DFT results

| Crystal | Symmetry | Case | Functional | Remark | ΔEf [eV atom⁻¹] | experiment |
|---|---|---|---|---|---|---|
| MoAlCu4 | C2 | - | DFT-HSE06 | doubtful | 0.20 | - |
| GaHf₃N₂ | P6₃/mmc, #194 | - | DFT-HSE06 | - | -1.36 | - |
| PdMoHf₄ | P4/mmm, #123 | - | r2SCAN+SOC | doubtful: it includes the strain energy of another functional's geometry | -0.22 | - |
| CoAuO₂ | R3̄m, #166 | - | DFT-HSE06 | doubtful: it includes the strain energy of another functional's geometry | -0.88 | - |
| Hf3TaS2Te5Se | Pm | - | rVV10 | - | -0.89 | - |
| Au2Al | Cmc21 | - | r2SCAN+D3(BJ) | - | -0.31 | Au2Al (phase not stated): formation enthalpy = -25 kcal/mol, or -0.361 eV/atom (298 K) |
| NbC2 | P63/mmc | - | MS-B86bl | - | 0.76 | - |
| CuAg₈ | C2/m, #12 | - | SevenNet-0 (machine-learned potential) | - | 0.03 | - |
| Sn2PbTeO4Br2 | Amm2 | - | MS0 | doubtful: it includes the strain energy of another functional's geometry | -1.13 | - |
| GeTiTe₃ | R3̄, #148 | two-dimensional structure, 1 monolayer | DFT (LDA) | doubtful | -0.31 | - |
| Fe₂PrSi₂ | I4/mmm, #139 | - | DFT-PBEsol | - | -0.72 | - |
| Sb₂S₂Te | R3m, #160 | - | PBEsol+D3(BJ)-ATM | - | -0.30 | - |
| Hf3WC4 | C2/m | - | PET-OMAD-S (machine-learned potential) | - | -0.79 | - |
| WIr₃O₈ | Immm, #71 | - | vdW-DF-C09 | doubtful: it includes the strain energy of another functional's geometry | -1.34 | - |
| FeV₃N | Cmcm, #63 | - | DFT-r2SCAN | - | -0.55 | - |
| Mg₃Ag₂Y₂ | C2/m, #12 | - | DFT-HSE06 | - | -0.25 | - |
| Ti₃Sc₅As₈ | Cm, #8 | - | BEEF-vdW | doubtful: it includes the strain energy of another functional's geometry | -1.10 | - |
| Sn₂Au₂CuAg | Cmme, #67 | - | r2SCAN+D3(BJ)+SOC | doubtful: it includes the strain energy of another functional's geometry | -0.05 | - |
| Mn₂LuC₂ | Fddd, #70 | - | DFT-HSE06 | - | 0.40 | - |
| BaCu2P2 | I4/mmm | - | MACE-MPA-0 (machine-learned potential) | - | -0.52 | - |
| PdCoV₂ | P4/mmm, #123 | - | DFT-PBEsol | - | -0.21 | - |
| Hf₃N | R3̄c, #167 | - | DFT-HSE06 | doubtful: it includes the strain energy of another functional's geometry | -0.98 | - |
| Al₄Cu₅Ni | P3m1, #156 | - | PET-OMat-S (machine-learned potential) | - | 0.00 | - |
| GaSrF₅ | C2/c, #15 | - | DFT (LDA) | doubtful: it includes the strain energy of another functional's geometry | -3.49 | - |
| In₃Sr₂Ba | P4/mmm, #123 | - | PET-OMat-S (machine-learned potential) | doubtful: it relaxed to a cell whose proportions differ from the given one's by over 8% | -0.43 | - |
| Mo₃Ta | P4/nmm, #129 | - | DFT-r2SCAN | - | -0.14 | - |
| ZrPt4Hg3Au | Fmm2 | - | WC | doubtful: it includes the strain energy of another functional's geometry | -0.25 | - |
| TlRbI₂ | R3̄m, #166 | - | DFT-HSE06 | - | -1.26 | - |
| AuMgCa₄ | F4̄3m, #216 | - | r2SCAN+D3(BJ)-ATM+SOC | - | -0.38 | - |
| ordered Zn₁.₅Hg₀.₅V₂O₇ | C2, #5 | - | WC | doubtful: it includes the strain energy of another functional's geometry | -1.90 | - |
| ZnHfN2 | R-3m | - | PET-OMAD-S (machine-learned potential) | - | -1.02 | - |
| Mg₂Si₃O₈ | C2/m, #12 | - | DFT-HSE06 | - | -2.81 | - |